First-principles data

| Compound | Case | Method | Remark | Result |
|---|---|---|---|---|
| amorphous indium zinc oxide with an atomic In:Zn ratio of 5:1 | O atom (bonded to 3 In and 1 Zn; 3.52 Å from the defect) at interstitial H (charge -1; as H on metal; nearest metals Zn at 1.7 Å, In at 1.9 Å, In at 2.3 Å, In at 3.1 Å and In at 3.4 Å) | HSE06 on r²SCAN geometries | such values missed their lab check; a learned potential made the glass; usually not the lowest form at this charge | ¹⁷O quadrupolar coupling constant C_Q 3.42 MHz |
| amorphous In-Ga-Zn oxide (In:Ga:Zn = 3:1:1) | O atom (bonded to 2 In and 1 Ga; 3.44 Å from the defect) at interstitial H (charge +1; as a hydroxyl; nearest metals Zn at 2.4 Å, In at 2.6 Å, In at 2.7 Å, In at 2.8 Å and In at 3.4 Å) | LAK on r²SCAN geometries | such values missed their lab check; a learned potential made the glass | ¹⁷O quadrupolar coupling constant C_Q 4.26 MHz |
| amorphous In-Ga-Zn oxide (In:Ga:Zn = 5:1:6) | O atom (bonded to 3 In and 1 Zn at 1.98 to 2.30 Å), defect-free, quenched sample 6 | r2SCAN | such values missed their lab check; a learned potential made the glass; the sign means little, as η is near 1 | ¹⁷O quadrupolar coupling constant C_Q 1.48 MHz; asymmetry parameter η of the electric field gradient tensor 1 |
| Ga2O3 (amorphous) | O atom (bonded to 3 Ga; 3.23 Å from the defect) (the lower in coupling of 2 such) at interstitial H (charge -1; as a hydroxyl; nearest metals Ga at 2.4 Å, Ga at 2.6 Å, Ga at 2.6 Å, Ga at 2.7 Å and Ga at 2.8 Å) | LAK on r²SCAN geometries | such values missed their lab check; a learned potential made the glass; metals trap two of the electrons; includes a lasting rearrangement of the glass | ¹⁷O quadrupolar coupling constant C_Q 5.64 MHz |
| amorphous In-Ga-Zn-O (In:Ga:Zn = 3:1:2) | O atom (neighbours Ga at 1.83 Å (which has 4 O), Zn at 1.90 Å (4 O), In at 2.15 Å (5 O); 3.08 Å from the defect) at interstitial H (charge -1; as H on metal; nearest metals Zn at 1.6 Å, Zn at 1.8 Å, Zn at 3.0 Å, Zn at 3.6 Å and Ga at 3.7 Å) | HSE06 on r²SCAN geometries | such values missed their lab check; a learned potential made the glass; usually not the lowest form at this charge; includes a lasting rearrangement of the glass | ¹⁷O quadrupolar coupling constant C_Q 5.46 MHz; asymmetry parameter η of the electric field gradient tensor 0.53 |
| In2O3 (amorphous) | O atom (bonded to 4 In; 2.83 Å from the defect) at an O vacancy holding two H (charge +2; as one H on metal and a hydroxyl; the missing O was bonded to 4 In; nearest metals In at 2.1 Å, In at 2.1 Å, In at 2.4 Å, In at 2.6 Å and In at 3.5 Å) | LAK on r²SCAN geometries | such values missed their lab check; a learned potential made the glass | ¹⁷O quadrupolar coupling constant C_Q 1.30 MHz |
| amorphous In-Ga oxide (In:Ga = 2:1) | O atom (bonded to 2 In and 1 Ga; to 3 In and 1 Ga without the defect; 2.52 Å from the defect) at an O vacancy (charge +2; the missing O was bonded to 3 In; nearest metals In at 2.3 Å, In at 2.6 Å, Ga at 2.9 Å, In at 3.3 Å and Ga at 3.4 Å) | HSE06 on r²SCAN geometries | such values missed their lab check; a learned potential made the glass | ¹⁷O quadrupolar coupling constant C_Q 5.58 MHz |
| amorphous In-Zn oxide (In:Zn = 1:5) | O atom (bonded to 1 In and 2 Zn; to 1 In and 3 Zn without the defect; 1.69 Å from the defect) at interstitial H (charge -1; as a hydroxyl; nearest metals Zn at 2.4 Å, Zn at 2.4 Å, In at 2.6 Å, Zn at 2.7 Å and In at 2.9 Å) | r2SCAN | such values missed their lab check; a learned potential made the glass; it may ionize in a larger cell; metals trap two of the electrons, and in HSE06 such forms are almost never as stable as charge +1 | ¹⁷O quadrupolar coupling constant C_Q -3.20 MHz; asymmetry parameter η of the electric field gradient tensor 0.76 |
| amorphous In-Ga-Zn-O (In:Ga:Zn = 2:3:1) | O atom (bonded to 3 In; to 3 In and 1 Ga without the defect; 2.78 Å from the defect) at an O vacancy (charge +2; the missing O was bonded to 1 In and 2 Ga; nearest metals Ga at 1.9 Å, In at 2.0 Å, Ga at 2.2 Å, In at 2.9 Å and Ga at 3.6 Å) | r2SCAN | such values missed their lab check; a learned potential made the glass; includes a lasting rearrangement of the glass | ¹⁷O quadrupolar coupling constant C_Q 3.58 MHz; asymmetry parameter η of the electric field gradient tensor 0.71 |
| amorphous In-Ga-Zn-O (In:Ga:Zn = 2:1:2) | O atom (bonded to 3 In and 1 Ga at 1.86 to 2.35 Å), sample 5, generated by quenching, no defect introduced | r2SCAN | such values missed their lab check; a learned potential made the glass; the sign means little, as η is near 1 | ¹⁷O quadrupolar coupling constant C_Q -2.18 MHz; asymmetry parameter η of the electric field gradient tensor 0.95 |
| amorphous In-Ga-Zn-O (In:Ga:Zn = 4:1:1) | O atom (bonded to 3 In and 1 Zn; 2.76 Å from the defect) at an O vacancy holding two H (charge +2; as one H on metal and a hydroxyl; the missing O was bonded to 3 In; nearest metals In at 2.1 Å, In at 2.1 Å, In at 2.2 Å, In at 3.0 Å and In at 3.5 Å) | HSE06 on r²SCAN geometries | such values missed their lab check; a learned potential made the glass; the structure isn't a minimum in HSE06 | ¹⁷O quadrupolar coupling constant C_Q -1.05 MHz |
| amorphous gallium zinc oxide with an atomic Ga:Zn ratio of 1:2 | O atom (bonded to 1 Ga and 2 Zn at 1.84 to 1.86 Å), sample 6, generated by quenching, no defect introduced | HSE06 on r²SCAN geometries | such values missed their lab check; a learned potential made the glass | ¹⁷O quadrupolar coupling constant C_Q 3.54 MHz |
| amorphous Ga-Zn oxide (Ga:Zn = 2:1) | O atom (bonded to 3 Ga; 3.05 Å from the defect) at an O vacancy with one H 2.0 Å away (charge -1; as H on metal; the missing O was bonded to 2 Ga and 2 Zn; the metals nearest to the vacant site are Ga at 1.5 Å, Zn at 1.6 Å, Ga at 2.0 Å, Zn at 2.7 Å and Zn at 2.8 Å) | r2SCAN | such values missed their lab check; a learned potential made the glass; metals trap two of the electrons | ¹⁷O quadrupolar coupling constant C_Q 5.83 MHz; asymmetry parameter η of the electric field gradient tensor 0.29 |
| amorphous In-Ga-Zn-O (In:Ga:Zn = 1:3:2) | O atom (bonded to 1 In, 2 Ga and 1 Zn; 2.69 Å from the defect) at an O vacancy (charge +2; the missing O was bonded to 1 In, 1 Ga and 2 Zn; nearest metals Ga at 2.0 Å, Zn at 2.1 Å, Zn at 2.5 Å, In at 2.7 Å and Ga at 3.5 Å) | HSE06 on r²SCAN geometries | such values missed their lab check; a learned potential made the glass; includes a lasting rearrangement of the glass | ¹⁷O quadrupolar coupling constant C_Q 2.42 MHz |
| amorphous gallium zinc oxide with an atomic Ga:Zn ratio of 1:5 | O atom (bonded to 4 Zn; 3.88 Å from the defect) at interstitial H (charge +1; as a hydroxyl; nearest metals Zn at 2.5 Å, Ga at 2.5 Å, Zn at 2.5 Å, Zn at 2.6 Å and Zn at 2.7 Å) | r2SCAN | such values missed their lab check; a learned potential made the glass | ¹⁷O quadrupolar coupling constant C_Q -1.66 MHz; asymmetry parameter η of the electric field gradient tensor 0.03 |
| amorphous In-Ga oxide (In:Ga = 3:1) | O atom (neighbours Ga at 1.98 Å (which has 4 O), In at 2.15 Å (5 O), In at 2.22 Å (5 O), In at 2.27 Å (5 O); 2.7 Å from the defect) at an O vacancy (charge 0; the missing O was bonded to 4 In; nearest metals In at 1.5 Å, In at 2.2 Å, In at 2.2 Å, In at 2.5 Å and In at 3.7 Å) | r2SCAN | such values missed their lab check; a learned potential made the glass | ¹⁷O quadrupolar coupling constant C_Q 2.37 MHz; asymmetry parameter η of the electric field gradient tensor 0.17 |
| amorphous indium gallium oxide with an atomic In:Ga ratio of 1:5 | O atom (bonded to 2 In and 1 Ga; 2.87 Å from the defect) at interstitial H (charge -1; as H on metal; nearest metals Ga at 1.5 Å, Ga at 2.7 Å, Ga at 2.9 Å, In at 3.2 Å and Ga at 3.3 Å) | LAK on r²SCAN geometries | such values missed their lab check; a learned potential made the glass; usually not the lowest form at this charge; includes a lasting rearrangement of the glass | ¹⁷O quadrupolar coupling constant C_Q 4.36 MHz |
| amorphous In-Ga-Zn-O (In:Ga:Zn = 1:2:1) | O atom (bonded to 1 In, 1 Ga and 2 Zn; 2.36 Å from the defect) at an O vacancy holding one H (charge -1; as H on metal; the missing O was bonded to 1 In, 1 Ga and 1 Zn; nearest metals Ga at 1.6 Å, Zn at 1.7 Å, In at 2.5 Å, Zn at 3.2 Å and Ga at 3.2 Å) | r2SCAN | such values missed their lab check; a learned potential made the glass; metals trap two of the electrons, and in HSE06 such forms are almost never as stable as charge +1; the sign means little, as η is near 1 | ¹⁷O quadrupolar coupling constant C_Q -1.81 MHz; asymmetry parameter η of the electric field gradient tensor 0.91 |
| amorphous indium zinc oxide with an atomic In:Zn ratio of 1:2 | O atom (bonded to 1 In and 3 Zn; 2.45 Å from the defect) at an O vacancy holding two H (charge +2; as one H on metal and a hydroxyl; the missing O was bonded to 1 In and 3 Zn; nearest metals Zn at 1.7 Å, In at 1.9 Å, Zn at 2.2 Å, Zn at 2.7 Å and In at 3.3 Å) | HSE06 on r²SCAN geometries | such values missed their lab check; a learned potential made the glass | ¹⁷O quadrupolar coupling constant C_Q -3.09 MHz |
| amorphous In-Ga-Zn-O (In:Ga:Zn = 1:3:6) | O atom (bonded to 1 Ga and 3 Zn; 3.14 Å from the defect) at an O vacancy holding two H (charge 0; as two H on metals; the missing O was bonded to 4 Zn; nearest metals Zn at 1.8 Å, Zn at 2.1 Å, Zn at 2.4 Å, Zn at 2.8 Å and Ga at 3.4 Å) | r2SCAN | such values missed their lab check; a learned potential made the glass | ¹⁷O quadrupolar coupling constant C_Q -0.98 MHz; asymmetry parameter η of the electric field gradient tensor 0.74 |
| amorphous Ga-Zn oxide (Ga:Zn = 1:1) | O atom (bonded to 2 Ga and 2 Zn; to 2 Ga and 1 Zn without the defect; 2.99 Å from the defect) at an O vacancy holding one H (charge +1; as H on metal; the missing O was bonded to 2 Ga and 1 Zn; nearest metals Ga at 1.8 Å, Ga at 2.7 Å, Zn at 3.0 Å, Zn at 3.5 Å and Ga at 3.6 Å) | r2SCAN | such values missed their lab check; a learned potential made the glass | ¹⁷O quadrupolar coupling constant C_Q 2.50 MHz; asymmetry parameter η of the electric field gradient tensor 0.54 |
| amorphous indium gallium oxide with an atomic In:Ga ratio of 1:2 | O atom (bonded to 1 In and 2 Ga; 3.86 Å from the defect) at interstitial H (charge +1; as a hydroxyl; nearest metals Ga at 2.5 Å, In at 2.9 Å, In at 2.9 Å, Ga at 3.0 Å and Ga at 3.2 Å) | HSE06 on r²SCAN geometries | such values missed their lab check; a learned potential made the glass; the structure isn't a minimum in HSE06 | ¹⁷O quadrupolar coupling constant C_Q 4.52 MHz |
| a-InGaZnO4 (cooling rate 270 K/ps) | O atom (bonded to 2 In, 1 Ga and 1 Zn; 2.78 Å from the defect) at an O vacancy with one H 3.5 Å away (charge -1; as H on metal; the missing O was bonded to 1 In and 3 Zn; the metals nearest to the vacant site are In at 1.6 Å, In at 1.8 Å, Zn at 2.0 Å, Zn at 3.6 Å and In at 3.9 Å) | LAK on r²SCAN geometries | such values missed their lab check; a learned potential made the glass; metals trap two of the electrons, and in HSE06 such forms are almost never as stable as charge +1; includes a lasting rearrangement of the glass; the sign means little, as η is near 1 | ¹⁷O quadrupolar coupling constant C_Q 3.33 MHz |
| amorphous gallium zinc oxide with an atomic Ga:Zn ratio of 5:1 | O atom (bonded to 3 Ga at 1.85 to 1.91 Å), sample 8, generated by quenching, no defect introduced | r2SCAN | such values missed their lab check; a learned potential made the glass | ¹⁷O quadrupolar coupling constant C_Q 6.38 MHz; asymmetry parameter η of the electric field gradient tensor 0.34 |